DFT results

formula & symmetry & case & functional & remark & cell spin magnetic moment [Bohr magnetons] & highest spin magnetic moment among all atomic sites [Bohr magnetons] \\
\hline
tetragonal Rb$_2$N$_3$I & No. 127 & Ge atom occupying a N lattice site (5-fold site), 1 of 12 replaced & TASK & - & 1 & 0.313 \\
WSTe & - & In atom occupying a W lattice site (6-fold site) in a sheet, 1 of 12 replaced & r2SCAN+D3(BJ) & - & 0.996 & 0.207 \\
SbBrCl3 & P1 & neutral Br vacancy (site 1 of 2), 30-atom cell & rMS-RPBEl & - & 0.999 & 0.215 \\
La1 Sc1 Se4 Tl2 & P2/m, no. 10 & Zn$_{\mathrm{Tl}}$ center (site 2 of 2), substituted fraction x = 1/8 & BLYP+U & - & 0.998 & 0.213 \\
monoclinic H$_4$CoO$_2$Br$_2$ & No. 12 & neutral H vacancy, 27-atom simulation cell & DFT (r2SCAN) & - & 10 & 2.861 \\
triclinic Cu$_3$Mo$_2$O$_9$ & No. 2 & Cr atom occupying a Mo lattice site (site 2 of 2), 1 of 4 replaced & DFT (r2SCAN) & - & 6 & 0.693 \\
tetragonal Pb$_3$O$_4$ (red lead) & No. 135 & Fe atom occupying a Pb lattice site (3-fold site), 1 of 12 replaced & r2SCAN+rVV10 & - & 4 & 3.340 \\
rhombohedral In$_4$Al$_3$As$_4$Sb$_3$ & No. 160 & neutral Al vacancy (next to 1 As and 3 Sb), 42-atom simulation cell & DFT (r2SCAN) & doubtful & 0.134 & 0.196 \\
ZnMn2SnO6 & R3 & neutral Mn-on-Sn antisite, 40-atom cell & DFT (r2SCAN) & - & 35 & 4.149 \\
rhombohedral Sr$_4$N$_2$BrI & No. 166 & neutral Sr vacancy (site 2 of 2), 32-atom simulation cell & r2SCAN+D4 & - & 2 & 0.615 \\
Ba2CoSi2O7 & P-421m & Cu substituting for Co, 1 in 4 & LDA+U & - & 10 & 2.711 \\
tetragonal Ga$_3$AlN$_4$ & No. 121 & neutral Ga vacancy (site 2 of 2), 32-atom simulation cell & PBEsol+D3(BJ) & doubtful: the moment doesn't fit the electron count, so bands are partly filled on this k-mesh & 0.875 & 0.079 \\
monoclinic KPO$_2$H$_2$ & No. 15 & neutral H vacancy, 24-atom simulation cell & BLYP & - & 1 & 0.506 \\
orthorhombic Mg$_2$WO$_5$ & No. 63 & N atom occupying an O lattice site (3-fold site), 1 of 30 replaced & DFT (r2SCAN) & - & 1 & 0.627 \\
trigonal NbVI$_6$ & No. 162 & neutral I vacancy, 24-atom simulation cell & r2SCAN+D3(BJ) & - & 5 & 2.582 \\
Ba2RuAlO6 & R-3m & neutral Al vacancy (site 1 of 2), 40-atom cell & DFT-PBEsol & not the ground state & 8.987 & 1.470 \\